First-principles data

Formula & Space group & Method & Remark & Average electron effective mass [m₀] \\
\hline
C28H36S2 & P-1 & r²SCAN+rVV10 & - & 3.20 \\
Rb2Na3IO6 & C2/m & r2SCAN & - & 0.51 \\
Mg2TiO4 & P4122 & r2SCAN & - & 5.40 \\
CsCuPo & C2/m & r²SCAN+rVV10 & - & 0.17 \\
Ga8SbAs7 & F-43m & r2SCAN & - & 0.05 \\
RbFe2AuCl8 & P-1 & r²SCAN+U+rVV10 & - & 31.00 \\
CsMoF4 & P21/c & r²SCAN+U & - & 1.10 \\
HgUBr3 & R-3 & r²SCAN+rVV10 & - & 12.00 \\
K2CdPdF6 & Fm-3m & r2SCAN & - & 1.90 \\
RbAuBr6 & P-1 & r²SCAN+rVV10 & - & 1.10 \\
NaAg2PO4 & I-42m & r2SCAN & - & 0.44 \\
Tl4AlF7 & C2/m & r²SCAN+rVV10 & - & 0.80 \\
HgGaSBr & P3m1 & r²SCAN+rVV10 & - & 0.24 \\
Rb2Na2GeS4 & C2/c & r²SCAN+rVV10 & - & 0.42 \\
CuScSnTe3 & Pnma & r²SCAN+rVV10 & - & 0.51 \\
KDySiSe4 & P21 & r²SCAN+rVV10 & - & 1.10 \\
BaCoTeO5 & C2/c & r²SCAN+U & - & 0.51 \\
C8H12N2O6 & P21/c & r²SCAN+rVV10 & - & 8.10 \\
Ra4CaCu2O6(CO3) & Amm2 & r2SCAN & Its Cu is formally divalent, but has no moment here. Opposed spins weren't tried, and may lie lower and have a far wider gap, so this state and its values may be false & 1.10 \\
LiFeMoO4Cl & P21/m & r²SCAN+U & - & 3.70 \\
AgSc(SeO4)2 & C2/m & r2SCAN & - & 0.59 \\
Cs2VOF4·H2O & C2/c & r²SCAN+U & - & 9.80 \\
NaGaSi3O8 & P-1 & r2SCAN & - & 0.51 \\
C22H36CdN6O10S4 & P-1 & r²SCAN+rVV10 & - & 5.30 \\